Computed values

Task: estimate the DFT-PBEsol result for La3FeRu2Co6 in C2/m (remark: doubtful: it relaxed to a cell whose proportions differ from the given one's by over 8%).
Answer: energy of mixing ΔE_mix (reference states: LaRuCo2 and LaFeCo2, both in space group R-3m) -2.436 meV/atom, Poisson's ratio νH in the Hill approximation 0.331, aggregate compressional wave velocity VP 4.638 km s⁻¹, transverse sound velocity vt of the polycrystalline aggregate 2.331 km s⁻¹ and θD from the mean sound velocity 298.6 K